DFT results

ωB97X-D3(BJ) run on gaseous Ti(NMe2)3(SMe)⁻, doublet, anion of: tris(dimethylamido)(methanethiolato)titanium finished: Hirshfeld charge on Ti = 0.38 e, Hirshfeld charge of the most electron-rich dimethylamido ligand = -0.34 e, most positive Hirshfeld partial charge on a single N(CH3)2 ligand = -0.32 e, Hirshfeld charge on the methanethiolato ligand = -0.37 e, Hirshfeld atomic spin population of titanium = 0.88, Hirshfeld spin population ρs of each NMe₂ ligand = 0.02